{"compound": "monoclinic HfO2", "system": "carbon–lanthanum defect pair (C_O–La_Hf), charge +2, spin 1/2, on the O site with 3 Hf at a mean 2.08 Å, about C1 symmetry, nucleus: Hf with 7 O at 2.04 to 2.26 Å and 1 C at 2.47 Å, 2.47 Å from the atom with the most spin", "method": "r2SCAN on HSE06 geometries", "remark": "the isotropic part lacks core polarization", "isotropic hyperfine coupling constant of ¹⁷⁷Hf [MHz]": -12.8, "dipolar ¹⁷⁷Hf hyperfine coupling constant T (A∥ = a_iso + 2T) [MHz]": 1.69}